First-principles data

| crystal | symmetry | theory | stiffness coefficient c$_{46}$ [GPa] |
|---|---|---|---|
| Y$_2$Sc$_5$ intermetallic | C2/m, #12 | DFT (r2SCAN) | 1.0 |